trigonal K6OSeS (space group P-3m1, #164) (2/2 SL) was studied in GGA-PBEsol, where its calculated energy band gap equals 1.8 eV. triclinic LaYFe2C4 (space group P1, #1) (1/1 SL) was studied in r²SCAN (remark: doubtful), where its E_form equals -0.3 eV/atom.